Computed values

We ran CCSD(T)//PBE0-D3(BJ) on the gas-phase reaction AlMe3(PMe3) → AlMe3 + PMe3 and found that its BDE at 298 K is 86.4 kJ/mol.
We ran PBEsol + harmonic transition-state theory on rescaled r²SCAN geometries and vibrations on H interstitial migration in rhodium silicide in Pnma (quantum tunneling not included, direction of highest diffusivity, approximately isotropic, H2 pressure of 1 bar, extrapolated from the dilute limit neglecting compound formation) (remark: not checked against measurements) and found that its base-10 logarithm of the permeability in atoms per meter per second at 100 °C is 7.1, its base-10 logarithm of the permeability in atoms per meter per second at 400 °C is 12.5 and its base-10 logarithm of the permeability in atoms per meter per second at 800 °C is 15.0.